First-principles data

r²SCAN predicts that CaIn3GeN5 in C2221 has an average volume per atom of 15 Å³ per atom.
HSE predicts that V3(PO4)2 in P4332 has a magnetic moment per atom of 0.0 μ_B/atom.